DFT results

SiI$_{2}$* on Si-terminated NbSi$_{2}$(10-12) precovered with 15.6 Si*/nm², 1.53 nm² cell by RPBE//rev-vdW-DF2 (remark: the same calculation in rev-vdW-DF2 missed its lab check on clean surfaces; the surface itself rearranges; the layer rearranges into a lower form than its reference; an adsorbed state may be short-lived; the layer has a lower arrangement that the search missed; the layer is metastable) => E$_{ad}$ (negative = bound) -1.41 eV
N$_{2}$ precursor or reactant on an unpassivated β-Si$_{3}$N$_{4}$(0001) surface, coverage 0.67 per nm², intact by rev-vdW-DF2//r²SCAN+rVV10 (remark: not checked against measurements; the surface is metastable, as it has a lower form) => energy of adsorption, negative when adsorption is favorable -0.51 eV
Rh(CH$_{2}$CHCH$_{2}$)(CO)$_{2}$* on Al/Rh-terminated RhAl(110) precovered with 4.0 Al(CH$_{3}$)/nm², 1.01 nm² cell by r²SCAN+rVV10//rev-vdW-DF2 (remark: the same calculation in rev-vdW-DF2 missed its lab check on clean surfaces; an adsorbed state may be short-lived) => E$_{ad}$ (negative = bound) -2.94 eV, change in adsorption energy relative to the clean surface (positive = weaker binding) 0.38 eV
atomic I on PF$_{3}$-precovered (4.3 nm⁻²) Co/Si-terminated CoSi(100), 1.17 nm² cell by r²SCAN+rVV10//rev-vdW-DF2 (remark: the same calculation in rev-vdW-DF2 missed its lab check on clean surfaces; the slab's lower magnetic state isn't used) => E$_{ad}$ (negative = bound) -2.67 eV, change in adsorption energy relative to the clean surface (positive = weaker binding) 0.12 eV
Si$_{2}$H$_{6}$ adsorbed on Rh(111) precovered with 2.5 Me-amd per nm², 1.57 nm² cell, Me-amd: N,N'-dimethylacetamidinate by RPBE//rev-vdW-DF2 (remark: the same calculation in rev-vdW-DF2 missed its lab check on clean surfaces; it may split as it lands) => E$_{ad}$ (negative = bound) 0.14 eV
Ir(acac)3 adsorbate on the (211) face of Ir bearing an adlayer of 5.5 oxygen atoms per square nanometer, 1.82 nm² cell, acac: acetylacetonate by optB88-vdW//rev-vdW-DF2 (remark: the same calculation in rev-vdW-DF2 missed its lab check on clean surfaces; the layer rearranges into a higher form than its reference, and a lower one may exist; the search may have missed a lower arrangement of the layer) => E$_{ad}$ (negative = bound) -2.29 eV, change in adsorption energy relative to the clean surface (positive = weaker binding) 1.03 eV
H$_{2}$ adsorbed on the Ru(10-15) surface with 2.4 preadsorbed acetylacetonate ligands per nm², 1.69 nm² cell, acac: acetylacetonate by RPBE//rev-vdW-DF2 (remark: the same calculation in rev-vdW-DF2 missed its lab check on clean surfaces; it may split as it lands) => E$_{ad}$ (negative = bound) -0.09 eV
CoCp(CO)2 adsorbed on bare In0.5Ga0.5As(110), coverage 0.69 per nm², intact by RPBE-D3//r²SCAN+rVV10 (remark: the same calculation in r2SCAN+rVV10 missed its lab check; the alloy is an ordered stand-in) => energy of adsorption, negative when adsorption is favorable -0.75 eV
SiH$_{2}$I$_{2}$(ads) on Mo$_{3}$Si(110) (Si-term., 3.7 PF$_{3}$/nm² preadsorbed), 1.35 nm² cell by optB88-vdW//rev-vdW-DF2 (remark: the same calculation in rev-vdW-DF2 missed its lab check on clean surfaces; the layer rearranges into a higher form than its reference, and a lower one may exist) => E$_{ad}$ (negative = bound) -0.97 eV
SiH2(NEt2)2 adsorbed on bare Pd(111), coverage 0.61 per nm², intact by rev-vdW-DF2 (remark: the same calculation in r2SCAN+rVV10 missed its lab check; at best metastable, as a reacted form is lower in r2SCAN+rVV10) => energy of adsorption, negative when adsorption is favorable -1.33 eV
SiH(NMe2)3 adsorbed on hydroxylated β-Ga2O3(010), with 5.8 terminal OH and 5.8 bridging OH per nm², coverage 0.73 per nm², intact by ωB97M-V//r²SCAN+rVV10 (remark: not checked against measurements) => energy of adsorption, negative when adsorption is favorable -0.97 eV
H$_{2}$ adsorption on GaN(0001) covered by OH on 0.75 and H$_{2}$O on 0.25 of the top Ga atoms, coverage 0.95 per nm², intact by RPBE-D3//r²SCAN+rVV10 (remark: not checked against measurements; the slab has an unscreened polarization field; the surface is metastable, as it has a lower form) => energy of adsorption, negative when adsorption is favorable -0.09 eV
dicobalt hexacarbonyl tert-butylacetylene adsorbed on chlorinated rutile TiO2(110), with 2.6 terminal Cl and 2.6 bridging Cl per nm², coverage 0.44 per nm², intact by HSE06-D3//r²SCAN+rVV10 (remark: not checked against measurements; depends on the slab's thickness) => energy of adsorption, negative when adsorption is favorable -1.47 eV
HCOOH adsorbed on Mo(321) precovered with 1.2 C6H6 per nm², 1.67 nm² cell by r²SCAN+rVV10//rev-vdW-DF2 (remark: the same calculation in rev-vdW-DF2 missed its lab check on clean surfaces) => E$_{ad}$ (negative = bound) -2.10 eV
NiCl2 adsorbed on Al/Ni-terminated NiAl(110) precovered with 5.3 C2H5 per nm², 0.94 nm² cell by optB88-vdW//rev-vdW-DF2 (remark: the same calculation in rev-vdW-DF2 missed its lab check on clean surfaces; the layer rearranges into a lower form than its reference) => E$_{ad}$ (negative = bound) -2.60 eV, change in adsorption energy relative to the clean surface (positive = weaker binding) 0.49 eV
hexafluoroacetylacetone (enol) adsorbed on bare hexagonal La2O3(0001), coverage 0.83 per nm², intact by HSE06-D3//r²SCAN+rVV10 (remark: not checked against measurements) => energy of adsorption, negative when adsorption is favorable -2.52 eV